{"formula": "LiB32N32", "sg": "P-3m1", "xc": "r2SCAN+rVV10", "atomic volume [A^3/atom]": 8.7}
{"formula": "Y7BiN7", "sg": "P4/mmm", "xc": "r²SCAN", "mass density [g/cm3]": 6.53, "cohesive energy of the solid [eV per atom]": 6.06, "density of states at the Fermi energy [per eV per atom]": 0.108}
{"formula": "TiV2O7 (titanium vanadium oxide)", "sg": "C2, monoclinic", "xc": "r²SCAN", "bulk modulus B0 [GPa]": 80}
{"formula": "Cu5TaO6 (copper tantalum oxide)", "sg": "C2/m, monoclinic", "xc": "r2SCAN+U+rVV10", "largest atom-resolved magnetic moment [μB]": 0.68, "net magnetization [T]": 0.00, "FM stabilisation energy against the most favourable competing order [meV per magnetic atom]": -5}